Simulation summary

DFT (r2SCAN) run on NiCrMg6O8 (space group P4/mmm, No. 123), neutral vacant magnesium site (site 2 of 3), 32-atom cell finished: near-Fermi-level density of states (DOS, window half-width ≈ 0.4 eV) = 0.005 states/eV per atom, net spin magnetic moment per cell = 10 μB, largest local magnetic moment (spin contribution) = 2.615 μB
hybrid DFT (HSE06) run on ordered CoGe0.625Si0.375 (space group R3, No. 146), palladium atom occupying a cobalt lattice site (site 4 of 4), 1 in 16 finished: near-Fermi-level density of states (DOS, window half-width ≈ 0.4 eV) = 0.173 states/eV per atom
DFT-LDA run on Pd2CoNiSb8 (space group P-1) finished: near-Fermi-level density of states (DOS, window half-width ≈ 0.4 eV) = 0.482 states/eV per atom
DFT (r2SCAN) run on TaMo2 (space group I4/mmm), neutral Ta-on-Mo antisite, 27-atom cell finished: near-Fermi-level density of states (DOS, window half-width ≈ 0.4 eV) = 0.485 states/eV per atom
EV93 run on CsCl-type RuTi, manganese atom occupying a titanium lattice site, 6.25% Mn finished: near-Fermi-level density of states (DOS, window half-width ≈ 0.4 eV) = 0.343 states/eV per atom, electron spin polarization in an energy window around EF = 21.87 %, net spin magnetic moment per cell = 4.254 μB, largest local magnetic moment (spin contribution) = 3.655 μB
r²SCAN+D3(BJ) run on Ga11Ti5 (space group P4mm, No. 99), molybdenum atom occupying a titanium lattice site (site 1 of 5), 20% Mo finished: near-Fermi-level density of states (DOS, window half-width ≈ 0.4 eV) = 0.408 states/eV per atom, electron spin polarization in an energy window around EF = 6.64 %, net spin magnetic moment per cell = 0.887 μB, largest local magnetic moment (spin contribution) = 0.902 μB
hybrid DFT (HSE06) run on SnAuYCa (space group F-43m, No. 216) finished: near-Fermi-level density of states (DOS, window half-width ≈ 0.4 eV) = 0.320 states/eV per atom, shear modulus (VRH average) = 31.75 GPa, polycrystalline Young's modulus (Hill) = 80.96 GPa, second-order elastic constant C11 = 96.72 GPa, second-order elastic constant C12 = 41.60 GPa, second-order elastic constant C44 = 34.89 GPa
hybrid DFT (HSE06) run on Al3Ni3Fe2 (space group Amm2, No. 38) finished: near-Fermi-level density of states (DOS, window half-width ≈ 0.4 eV) = 0.211 states/eV per atom, electron spin polarization in an energy window around EF = 14.83 %, largest local magnetic moment (spin contribution) = 3.305 μB
GFN1-xTB (tight binding) run on NbWMo2Se8 (space group Cm) finished: near-Fermi-level density of states (DOS, window half-width ≈ 0.4 eV) = 0.465 states/eV per atom
DFT (PBEsol) run on BiSnAg (space group F-43m, No. 216), calcium atom occupying a silver lattice site, 1 in 8 finished: near-Fermi-level density of states (DOS, window half-width ≈ 0.4 eV) = 0.390 states/eV per atom
optB86b-vdW run on Mg12PtIn3 (space group P4/mmm) finished: near-Fermi-level density of states (DOS, window half-width ≈ 0.4 eV) = 0.422 states/eV per atom
r²SCAN+SOC run on Al2PtRu (space group P4/mmm, No. 123) finished: near-Fermi-level density of states (DOS, window half-width ≈ 0.4 eV) = 0.167 states/eV per atom
DFT (PBEsol) run on CaZr2Zn6 (space group P6/mmm), neutral Zr vacancy, 27-atom cell finished: near-Fermi-level density of states (DOS, window half-width ≈ 0.4 eV) = 0.700 states/eV per atom
HISS run on Ti2GaC (space group R-3m), neutral C vacancy, 28-atom cell finished: near-Fermi-level density of states (DOS, window half-width ≈ 0.4 eV) = 0.329 states/eV per atom
DFT (PBEsol) run on MgAg2Zn (space group P4/mmm) finished: near-Fermi-level density of states (DOS, window half-width ≈ 0.4 eV) = 0.253 states/eV per atom
vdW-DF2 run on Rh3ScSi7 (space group R-3c, No. 167), lead atom occupying a silicon lattice site (9-fold site), 1 in 28 finished: near-Fermi-level density of states (DOS, window half-width ≈ 0.4 eV) = 0.244 states/eV per atom